gaseous MoCl2(NCMe)2, name: bis(acetonitrile)dichloromolybdenum; G0W0@ωB97X-D3(BJ)//ωB97X-D3(BJ) (remark: not checked against measurements); E_B of occupied level 7 (numbered from the HOMO, degenerate levels grouped) 9.8 eV; E_B of occupied level 8 (numbered from the HOMO, degenerate levels grouped) 10.2 eV; E_B of occupied level 9 (numbered from the HOMO, degenerate levels grouped) 10.4 eV; E_B of occupied level 10 (numbered from the HOMO, degenerate levels grouped) 11.0 eV; E_B of occupied level 11 (numbered from the HOMO, degenerate levels grouped) 11.4 eV; E_B of occupied level 12 (numbered from the HOMO, degenerate levels grouped) 13.6 eV
gaseous Hf(NMe2)(OMe), name: (dimethylamido)(methoxo)hafnium; G0W0@ωB97X-D3(BJ)//ωB97X-D3(BJ) (remark: not checked against measurements); E_B of occupied level 7 (numbered from the HOMO, degenerate levels grouped) 15.1 eV; E_B of occupied level 8 (numbered from the HOMO, degenerate levels grouped) 15.5 eV; E_B of occupied level 9 (numbered from the HOMO, degenerate levels grouped) 15.5 eV; E_B of occupied level 10 (numbered from the HOMO, degenerate levels grouped) 15.6 eV; E_B of occupied level 11 (numbered from the HOMO, degenerate levels grouped) 16.1 eV; E_B of occupied level 12 (numbered from the HOMO, degenerate levels grouped) 20.0 eV
gaseous Ta(NMe2), name: (dimethylamido)tantalum; G0W0@ωB97X-D3(BJ)//ωB97X-D3(BJ) (remark: not checked against measurements); E_B of occupied level 7 (numbered from the HOMO, degenerate levels grouped) 13.4 eV; E_B of occupied level 8 (numbered from the HOMO, degenerate levels grouped) 14.2 eV; E_B of occupied level 9 (numbered from the HOMO, degenerate levels grouped) 15.4 eV; E_B of occupied level 10 (numbered from the HOMO, degenerate levels grouped) 15.8 eV; E_B of occupied level 11 (numbered from the HOMO, degenerate levels grouped) 16.1 eV; E_B of occupied level 12 (numbered from the HOMO, degenerate levels grouped) 20.2 eV
gaseous MnOF, name: fluorooxomanganese; G0W0@ωB97X-D3(BJ)//ωB97X-D3(BJ) (remark: not checked against measurements; spin-contaminated); E_B of occupied level 7 (numbered from the HOMO, degenerate levels grouped) 13.4 eV; E_B of occupied level 8 (numbered from the HOMO, degenerate levels grouped) 13.8 eV; E_B of occupied level 9 (numbered from the HOMO, degenerate levels grouped) 14.1 eV; E_B of occupied level 10 (numbered from the HOMO, degenerate levels grouped) 14.3 eV; E_B of occupied level 11 (numbered from the HOMO, degenerate levels grouped) 15.0 eV; E_B of occupied level 12 (numbered from the HOMO, degenerate levels grouped) 15.1 eV
gaseous CoI, name: cobalt monoiodide; G0W0@ωB97X-D3(BJ)//ωB97X-D3(BJ) (remark: not checked against measurements); E_B of occupied level 7 (numbered from the HOMO, degenerate levels grouped) 10.4 eV; E_B of occupied level 8 (numbered from the HOMO, degenerate levels grouped) 11.1 eV; E_B of occupied level 9 (numbered from the HOMO, degenerate levels grouped) 11.4 eV; E_B of occupied level 10 (numbered from the HOMO, degenerate levels grouped) 20.0 eV
gaseous TaO(OMe)2, name: dimethoxooxotantalum; G0W0@ωB97X-D3(BJ)//ωB97X-D3(BJ) (remark: not checked against measurements); E_B of occupied level 7 (numbered from the HOMO, degenerate levels grouped) 15.9 eV; E_B of occupied level 8 (numbered from the HOMO, degenerate levels grouped) 16.1 eV; E_B of occupied level 9 (numbered from the HOMO, degenerate levels grouped) 16.4 eV; E_B of occupied level 10 (numbered from the HOMO, degenerate levels grouped) 22.5 eV; E_B of occupied level 11 (numbered from the HOMO, degenerate levels grouped) 26.6 eV; E_B of occupied level 12 (numbered from the HOMO, degenerate levels grouped) 30.8 eV
gaseous HfCl3(OCH2CF3), name: trichloro(2,2,2-trifluoroethoxo)hafnium; G0W0@ωB97X-D3(BJ)//ωB97X-D3(BJ) (remark: not checked against measurements); E_B of occupied level 7 (numbered from the HOMO, degenerate levels grouped) 13.3 eV; E_B of occupied level 8 (numbered from the HOMO, degenerate levels grouped) 13.9 eV; E_B of occupied level 9 (numbered from the HOMO, degenerate levels grouped) 15.3 eV; E_B of occupied level 10 (numbered from the HOMO, degenerate levels grouped) 15.8 eV; E_B of occupied level 11 (numbered from the HOMO, degenerate levels grouped) 16.1 eV; E_B of occupied level 12 (numbered from the HOMO, degenerate levels grouped) 17.1 eV
gaseous RhCp(cod), name: (1,5-cyclooctadiene)(cyclopentadienyl)rhodium; G0W0@ωB97X-D3(BJ)//ωB97X-D3(BJ) (remark: not checked against measurements); E_B of occupied level 7 (numbered from the HOMO, degenerate levels grouped) 9.9 eV; E_B of occupied level 8 (numbered from the HOMO, degenerate levels grouped) 10.0 eV; E_B of occupied level 9 (numbered from the HOMO, degenerate levels grouped) 11.2 eV; E_B of occupied level 10 (numbered from the HOMO, degenerate levels grouped) 12.1 eV; E_B of occupied level 11 (numbered from the HOMO, degenerate levels grouped) 12.2 eV; E_B of occupied level 12 (numbered from the HOMO, degenerate levels grouped) 12.5 eV
gaseous InMe(hfac), name: (hexafluoroacetylacetonato)(methyl)indium; G0W0@ωB97X-D3(BJ)//ωB97X-D3(BJ) (remark: not checked against measurements); E_B of occupied level 7 (numbered from the HOMO, degenerate levels grouped) 14.2 eV; E_B of occupied level 8 (numbered from the HOMO, degenerate levels grouped) 14.2 eV; E_B of occupied level 9 (numbered from the HOMO, degenerate levels grouped) 14.2 eV; E_B of occupied level 10 (numbered from the HOMO, degenerate levels grouped) 14.3 eV; E_B of occupied level 11 (numbered from the HOMO, degenerate levels grouped) 15.0 eV; E_B of occupied level 12 (numbered from the HOMO, degenerate levels grouped) 15.3 eV
gaseous TeOCl, name: chlorooxotellurium; G0W0@ωB97X-D3(BJ)//ωB97X-D3(BJ) (remark: not checked against measurements); E_B of occupied level 7 (numbered from the HOMO, degenerate levels grouped) 12.7 eV; E_B of occupied level 8 (numbered from the HOMO, degenerate levels grouped) 13.4 eV; E_B of occupied level 9 (numbered from the HOMO, degenerate levels grouped) 14.2 eV; E_B of occupied level 10 (numbered from the HOMO, degenerate levels grouped) 19.2 eV; E_B of occupied level 11 (numbered from the HOMO, degenerate levels grouped) 20.0 eV; E_B of occupied level 12 (numbered from the HOMO, degenerate levels grouped) 25.6 eV
gaseous Si(OSiH3), name: (siloxo)silicon; G0W0@ωB97X-D3(BJ)//ωB97X-D3(BJ) (remark: not checked against measurements); E_B of occupied level 7 (numbered from the HOMO, degenerate levels grouped) 14.4 eV; E_B of occupied level 8 (numbered from the HOMO, degenerate levels grouped) 14.6 eV; E_B of occupied level 9 (numbered from the HOMO, degenerate levels grouped) 16.4 eV; E_B of occupied level 10 (numbered from the HOMO, degenerate levels grouped) 16.6 eV; E_B of occupied level 11 (numbered from the HOMO, degenerate levels grouped) 19.5 eV; E_B of occupied level 12 (numbered from the HOMO, degenerate levels grouped) 30.4 eV